First-principles data

Cs2RbAsF6 (Fm-3m), +2.4% biaxial strain in the (110) plane by PBEsol => average volume per atom 21.2 Å³ per atom
CsRb2CdF5 (Immm), -2.25% biaxial strain in the (100) plane by PET-OMat-S+D3(BJ) (machine-learned potential) => average volume per atom 20.8 Å³ per atom